DFT results

Q: What does optB88-vdW give for Ag2HgSnS2TeSe [Cm]?
A: The heat of formation is -0.2 eV/atom.

Q: What does LDA give for Sn2Ge3 [R3m] (remark: doubtful: it includes the strain energy of another functional's geometry)?
A: The heat of formation is 0.0 eV/atom.

Task: estimate the PET-MAD-S 1.6 (machine-learned potential) result for K2Ba2BiSb [P-4m2] (superlattice with 2/2 periodicity).
Answer: heat of formation -1.0 eV/atom

Q: What does r2SCAN give for NbPd4 [I4/m]?
A: The heat of formation is -0.4 eV/atom.

Q: What does SevenNet-l3i5 (machine-learned potential) give for InAsO4 [I4_1/a]?
A: The heat of formation is -1.3 eV/atom.
As measured, InAsO4 (phase not stated) has a formation enthalpy of -233.8 kcal/mol (298 K).

Task: estimate the r²SCAN+rVV10 result for RuPdSi2 [Pmc21].
Answer: heat of formation -0.6 eV/atom

Task: estimate the WC result for LiBa2TiO6 [Fm-3m] (remark: doubtful: a missing or small moment may come from starting with too little spin, or none).
Answer: heat of formation -2.2 eV/atom

Task: estimate the SCAN result for Rb4Li4Te3Se [I4mm] (remark: doubtful: it includes the strain energy of another functional's geometry).
Answer: heat of formation -1.3 eV/atom

Q: What does r2SCAN give for AuScS2 [R-3m]?
A: The heat of formation is -1.4 eV/atom.

Task: estimate the vdW-DF2 result for LaVO4 [I4_1/a] (initial structure: I41/a).
Answer: heat of formation -3.4 eV/atom

Q: What does MS-PBEl give for LaCu4In [F-43m] (remark: doubtful: it includes the strain energy of another functional's geometry)?
A: The heat of formation is -0.2 eV/atom.

Task: estimate the TPSS result for fergusonite YNbO4 [C2/c] (remark: doubtful: it includes the strain energy of another functional's geometry).
Answer: heat of formation -3.1 eV/atom

Task: estimate the MACE-MPA-0 (machine-learned potential) result for CaCu2O3 [Cmmm].
Answer: heat of formation -1.5 eV/atom

Q: What does PET-OMat-S (machine-learned potential) give for Mg3Be2CdTe6 [Cm]?
A: The heat of formation is -0.6 eV/atom.

Q: What does r²SCAN+rVV10 give for ZrW2Si6 [C222]?
A: The heat of formation is -0.3 eV/atom.

Task: estimate the LDA result for Sr2PdPtAs2 [Pc] (remark: doubtful: it includes the strain energy of another functional's geometry).
Answer: heat of formation -1.0 eV/atom

Task: estimate the vdW-DF2 result for Zn4SSe3 [Cm] (remark: doubtful: it includes the strain energy of another functional's geometry).
Answer: heat of formation -0.7 eV/atom

Task: estimate the MACE-MPA-0 (machine-learned potential) result for Ag6SbAsO8 [P23].
Answer: heat of formation -0.7 eV/atom

Task: estimate the GAM result for Ti2V2Ir [I4/mmm].
Answer: heat of formation -0.4 eV/atom

Task: estimate the LDA result for Na2PdO3 [C2/m].
Answer: heat of formation -1.4 eV/atom

Task: estimate the RPA@PBEsol result for HfMnPt2 [I4/mmm] (remark: doubtful: it includes the strain energy of another functional's geometry).
Answer: heat of formation -0.9 eV/atom

Q: What does HSE06 give for Mg2ZnCd3S2Se4 [P1]?
A: The heat of formation is -1.0 eV/atom.

Task: estimate the HSE06 result for Cu3PSSe3 [Cm].
Answer: heat of formation -0.3 eV/atom

Q: What does r2SCAN give for NiAl4Sn [P4/mmm]?
A: The heat of formation is -0.2 eV/atom.